Calculated properties

When Fm-3m ZrN(100) on Fm-3m CaO(100) is calculated with r²SCAN+rVV10, the closest atomic contact across the interface is 2.33 Å and the interface dipole is 1.79 eV.